Computed values

Task: estimate the rev-vdW-DF2//r2SCAN+rVV10 result for the reaction O-H* + Al(iBu)3 → O-Al(iBu)2* + isobutane (Al(iBu)3 = triisobutylaluminium) on SiOCH, modeled as methylated amorphous SiO2 with 2.8 Si-CH3 and 1.4 OH per nm² (supercell area of 1.45 nm²) (remark: r2SCAN+rVV10 missed its lab check on barriers; one patch of a glass that a learned potential made; the slab may have a lower form).
Answer: transition-state energy referenced to the reactants at infinite separation -0.89 eV